According to r2SCAN+rVV10, Br2F4HfRb2 (space group I4/mmm) has a hole effective mass in the ab plane of 18 m₀ and a hole effective mass along the c axis of 0.70 m₀.